Simulation summary

| formula | symmetry | method | result |
|---|---|---|---|
| CaInIO₆ | No. 163 | DFT-HSE06 | computed minimum direct energy gap 4.38 eV; computed band gap including spin-orbit coupling 4.29 eV |
| cadmium metavanadate | No. 60 | r2SCAN+rVV10 | shear modulus μ 51 GPa; Young's modulus 137 GPa |